Computed values

With r2SCAN, we obtain for Ca4PrO(BO3)3 (Cm) a largest electronic linear electro-optic coefficient r^el of 1.00 pm/V.
Calculations on langasite-type La<sub>3</sub>Ga<sub>5</sub>SnO<sub>14</sub> with r2SCAN yield a largest electronic linear electro-optic coefficient r^el of 0.64 pm/V.